First-principles data

Compound  Symmetry  System  Theory  Remark  Surface energy per unit area [J/m2]
Ba3HgMn2(SO4)6  P312, #149  (10-11) surface plane  r2SCAN+U  may be polar  0.52
TaSe  R-3m, #166  (0001) surface plane  r2SCAN+rVV10  -  0.20